compound, system, functional, remark, result
bare NiSi(010) slab cut from the Pnma cell with b as its shortest edge, "reaction MoO2Cl2 → MoO2Cl* + Cl* at a full inhibitor layer of butanethiol (bound by BuSH → C4H9S* + H*; 4.4 per nm²), less one molecule per cell,, lateral cell area: 1.13 nm²", r²SCAN+rVV10, "not checked against measurements; from a constrained structure, not a true saddle; the reference layer relaxed to a lower form; the slab has a lower form; the top may be a constrained point on the way into the layer", "TS energy relative to separated reactants -0.52 eV; change in transition-state energy on inhibition, inhibited minus uninhibited, most favourable site on each surface 1.79 eV"
"amorphous Ta₂O₅ with an OH density of 4.7 per nm², holding the product of O-H* + MoOF₄ → O-MoOF₃* + HF", "reaction MoOF3* + H2 → MoHF3(OH)*, at a gas pressure of 10 Pa, in a 1.27 nm² simulation cell", transition-state theory on r²SCAN+rVV10, "not checked against measurements; one patch of a glass that a learned potential made; the precursor's own reaction is doubtful; the product can fall back, so it assumes a further step that takes 1 s; the slab has a lower form; with estimated vibrations", "log10 of the net turnover frequency in s⁻¹ at 150 °C, neglecting competing reactions -24.0; log10 of the net turnover frequency in s⁻¹ at 250 °C, neglecting competing reactions -21.4; log10 of the net turnover frequency in s⁻¹ at 350 °C, neglecting competing reactions -19.6; log10 of the net turnover frequency in s⁻¹ at 450 °C, neglecting competing reactions -18.3"
bare ruthenium(0001), "reaction [C8H17S]* + Ru(EtCp)2 → EtCp* + [C8H17S]Ru(EtCp) (Ru(EtCp)2 = bis(ethylcyclopentadienyl)ruthenium) at a full inhibitor layer of 1-octanethiol (bound by OctSH → C8H17S* + ½ H2; 5.7 per nm²), lateral cell area: 1.57 nm²", rev-vdW-DF2//r²SCAN+rVV10, "not checked against measurements; an inhibitor lifts off the surface, over an unknown barrier; from a constrained structure, not a true saddle", TS energy relative to separated reactants 7.98 eV; transition-state energy relative to the adsorbed state 8.35 eV
bare W(110), "reaction LaCp3 → C15H14La* + H* (by C-H scission; LaCp3 = tris(cyclopentadienyl)lanthanum) at a full inhibitor layer of aniline (bound by aniline → C6H6N* + ½ H2; 2.7 per nm²), less one molecule per cell,, 1.48 nm² cell", r²SCAN+rVV10, -, r‡(C–H) for the reacting atoms 1.48 Å; r‡(H–W) for the reacting atoms 1.85 Å; r‡(C–W) for the reacting atoms 2.22 Å
"wz-CoO(0001) with 5.7 bridging OH nm⁻², as a model of the native oxide on cobalt", "reaction MoO2Cl2 → MoO2Cl* + Cl* at a full inhibitor layer of 3-hexyne (bound by hexyne + H* → C6H11*; 2.8 per nm²), less one molecule per cell,, lateral cell area: 1.40 nm²", rev-vdW-DF2//r²SCAN+rVV10, "not checked against measurements; a surface atom is drawn up, over an unknown barrier; the reference layer relaxed to a lower form; this method nearly closes the oxide's gap", ΔE_rxn (separated reactants → adsorbed products) -1.78 eV
bare molybdenum(110), "(cyclopentadienyl)indium adsorbed on a full inhibitor layer of butanethiol (bound by BuSH → C4H9S* + ½ H2; 5.9 per nm²), less one molecule per cell,, lateral cell area: 1.54 nm²", r²SCAN+rVV10, -, closest-contact distance r_min from adsorbate H to inhibitor H 2.32 Å; h(In) of the precursor above the uppermost heavy atom of the unperturbed layer 4.5 Å; q_Bader of the adsorbed molecule 0.01 e
"bare cubic TaN(100), distorted versus amorphous SiO2 with 4.1 OH per nm²", "initial uptake of Hf(NO3)4 with no inhibitor, precursor at 10 Pa", transition-state theory on r²SCAN+rVV10 (no better than guessing on published processes), "this method missed its lab check on sticking probabilities; first steps on ideal surfaces, not a film's selectivity; one patch of a glass that a learned potential made; the slab has a lower form; this approach missed its lab check on selectivity; uptake on TaN(100) may be too high", "decades of uptake selectivity, TaN(100) over SiO₂, at 250 °C 2.6; decades of uptake selectivity, TaN(100) over SiO₂, at 350 °C 3.2"
"bare W₂N(001) (tetragonal, β-Mo₂N-type)", "bis(ethylcyclopentadienyl)ruthenium adsorbed, lateral cell area: 1.46 nm²", r²SCAN+rVV10, crowded by its periodic images; the adsorbed molecule has a nearly broken bond; the slab has a lower form, "difference in cell dipole moment, after minus before adsorption (positive if its positive end points outward) 0.43 e Å; work function change upon adsorption -0.55 eV; adsorption-energy ZPE correction -0.27 eV; entropy change on adsorption (harmonic approximation, 250 °C, 1 bar) -227 J/(mol K)"
hydroxylated monoclinic HfO₂(-111) slab with a terminal OH density of 2.3 nm⁻² and a bridging OH density of 2.3 nm⁻², "reaction [C4H9S]* + MoO2Cl2 → Cl* + [C4H9S]MoO2Cl at a full inhibitor layer of butanethiol (bound by BuSH + OH* → C4H9S* + H2O; 3.8 per nm²), at a gas pressure of 10 Pa, in a 1.31 nm² simulation cell", transition-state theory on optB88-vdW//r²SCAN+rVV10, not checked against measurements; a higher saddle may lie on the way; no saddle was found; the products lie above the transition state; with estimated vibrations, log10 of the reactive sticking coefficient at 400 °C -2.6
pristine (100) surface of TiN, "reaction [C4H9S]* + Ru(acac)2(CO)2 → [C4H9S]Ru(acac)2(CO)* + CO (Ru(acac)2(CO)2 = bis(acetylacetonato)dicarbonylruthenium) at a full inhibitor layer of butanethiol (bound by BuSH → C4H9S* + ½ H2; 5.6 per nm²), less one molecule per cell,, lateral cell area: 1.78 nm²", optB88-vdW//r²SCAN+rVV10, "not checked against measurements; a higher saddle may lie on the way; a structure isn't fully relaxed; from a constrained structure, not a true saddle; the products lie above the transition state; the reference layer relaxed to a lower form", TS energy relative to separated reactants 2.42 eV
bare iridium(111), "inhibitor layer of (dimethylamino)trimethylsilane (bound by SiMe3(NMe2) → SiC5H14N* + ½ H2), lateral cell area: 1.59 nm²", rev-vdW-DF2//r²SCAN+rVV10, r2SCAN+rVV10 missed its lab check on layers' densities and losses, "ΔE_rxn per added molecule, 0 → 0.6 nm⁻² -1.06 eV"
amorphous SiO₂ with 4.1 OH/nm², "reaction O-[C3H9Si]* + NiCp2 → O-Ni(C5H5)* + [C3H9Si]C5H5 (NiCp2 = bis(cyclopentadienyl)nickel) at a full inhibitor layer of (dimethylamino)trimethylsilane (bound by SiMe3(NMe2) + H* → SiC3H9* + C2H7N; 2.8 per nm²), less one molecule per cell,, at a gas pressure of 10 Pa, in a 1.45 nm² simulation cell", transition-state theory on r²SCAN+rVV10, not checked against measurements; a higher saddle may lie on the way; an unconfirmed saddle; includes a rearrangement of the surface; one patch of a glass that a learned potential made; the slab has a lower form; with estimated vibrations, "log10 of the net turnover frequency in s⁻¹ at 150 °C, neglecting competing reactions -33.1; log10 of the net turnover frequency in s⁻¹ at 250 °C, neglecting competing reactions -26.8; log10 of the net turnover frequency in s⁻¹ at 350 °C, neglecting competing reactions -22.6"
amorphous Al₂O₃ with 7.2 OH/nm², "reaction [C6H5N]H* + InCp → [C6H5N]In* + CpH (InCp = (cyclopentadienyl)indium) at a full inhibitor layer of aniline (bound by aniline + OH* → C6H6N* + H2O; 4.5 per nm²), lateral cell area: 1.11 nm²", rev-vdW-DF2//r²SCAN+rVV10, "not checked against measurements; from a constrained structure, not a true saddle; one patch of a glass that a learned potential made; the slab has a lower form", TS energy relative to separated reactants 3.57 eV; transition-state energy relative to the adsorbed state 3.87 eV
"amorphous WO₃ slab with a surface OH density of 4.1 per nm², modeling the native oxide on tungsten", "reaction O-H* + HfCl4 → O-HfCl3* + HCl at a full inhibitor layer of 3-hexyne (bound by hexyne + H* → C6H11*; 2.7 per nm²), less one molecule per cell,, lateral cell area: 1.46 nm²", r²SCAN+rVV10, one patch of a glass that a learned potential made, r‡(H–Cl) for the reacting atoms 1.30 Å; r‡(Hf–O) for the reacting atoms 2.11 Å; r‡(O–H) for the reacting atoms 2.21 Å; r‡(Hf–Cl) for the reacting atoms 2.87 Å
"model native oxide of Mo: a-MoO₃, 4.1 OH nm⁻²", "reaction O-H* + HfCl4 → O-HfCl3* + HCl at a full inhibitor layer of bis(dimethylamino)dimethylsilane (bound by SiMe2(NMe2)2 + H* → SiC4H12N* + C2H7N; 2.0 per nm²), lateral cell area: 1.46 nm²", HSE06-D3(BJ)//r²SCAN+rVV10, "not checked against measurements; from a constrained structure, not a true saddle; one patch of a glass that a learned potential made; the products lie above the transition state; the top may be a constrained point on the way into the layer", "TS energy relative to separated reactants -0.66 eV; change in transition-state energy on inhibition, inhibited minus uninhibited, most favourable site on each surface -0.14 eV"
bare copper(111), "RuO4 adsorbed on a full inhibitor layer of octylphosphonic acid (bound by OctPO3H2 → PC8H18O3* + ½ H2; 5.4 per nm²), lateral cell area: 1.48 nm²", r²SCAN+rVV10, -, "d(Ru_mol···H_inh), shortest 3.02 Å; h(Ru) of the precursor above the uppermost heavy atom of the unperturbed layer 1.6 Å; q_Bader of the adsorbed molecule -0.29 e"